Computed values

PdSO3 (palladium(II) sulfite) (space group P2_1/m) by HSE06 hybrid DFT → theoretical energy band gap 2.4 eV
PuFeSr2O6 (space group P2_1/c) by HSE06 hybrid DFT → theoretical energy band gap 2.7 eV